| formula | symmetry | functional | largest principal static electronic refractive index n(0) | E<sub>0</sub> (Wemple-DiDomenico model) [eV] |
|---|---|---|---|---|
| orthorhombic AgAlP<sub>2</sub>S<sub>6</sub> | No. 61 | r2SCAN with the gap of HSE06, with independent particles | 2.42 | 6.6 |
| orthorhombic molybdic oxide (MoO<sub>3</sub>) | No. 60 | r2SCAN with the gap of HSE06, with independent particles | 2.37 | 5.9 |
| trigonal B<sub>22</sub>P<sub>3</sub>S<sub>4</sub> | No. 164 | r2SCAN with the gap of HSE06, with independent particles | 2.55 | 7.9 |
| orthorhombic Ga<sub>4</sub>SnO<sub>7</sub> | No. 31 | r2SCAN with the gap of HSE06, with independent particles | 1.86 | 8.0 |